Calculated properties

The recoil ejection of WO from the surface of initially bare W(110), then modified (added O: 4.7 per nm²) (kick along the outward normal to the group WO as a whole with ligands that it shared with its neighbours, which has 10 W-W, 1 W-O and 2 O-W bonds to the surface and whose W lies 1.15 Å below the highest atom, 0.85 nm² cell at 0 K) was studied in r²SCAN, where its ⟨d(W-W)⟩ to the surface before the kick equals 2.91 Å, its W–O bond length to the surface before the recoil equals 2.11 Å, its pre-kick mean O-W bond length to the surface equals 2.04 Å, its W-O bond length within the group before the kick equals 2.08 Å, its initial net Bader charge of the group equals -0.52 e and its q$_{Bader}$ of the kicked W (before the kick) equals 0.52 e.